Simulation summary

bare β-Si3N4(0001), etch step SF6(g) → F (on 1 Si) + SF5 (on 1 N and 1 Si) (SF6 breaking its S-F bond), 1.50 nm² cell
functional: HSE06-D3(BJ)//r²SCAN+rVV10
remark: not checked against measurements; the surface is metastable, as it has a lower form
adsorption energy before reaction (negative if bound): -0.24 eV
reaction energy (from the separated reactants to the product): -4.19 eV

OH-covered a-SiO2 with 4.1 OH sites per nm², reaction O-H* + MgCp2 → O-Mg(C5H5)* + CpH (first ligand exchange), computational cell spanning 1.45 nm^2
functional: HSE06-D3(BJ)//r²SCAN+rVV10
remark: not checked against measurements; a ligand has slipped in that state; one patch of a glass that a learned potential made; the reference surface relaxed to a lower form
adsorption energy before reaction (negative if bound): -1.16 eV

otherwise hydrogen-covered silicon (110) surface, reaction SiH3CH3(g) → SiH3* + CH3* (dissociative adsorption) at two top atoms that face each other across a trough (bare Si and bare Si), 1.25 nm² simulation cell
functional: RPBE//r²SCAN+rVV10
remark: not checked against measurements
adsorption energy before reaction (negative if bound): 0.12 eV
reaction energy (from the separated reactants to the product): -1.51 eV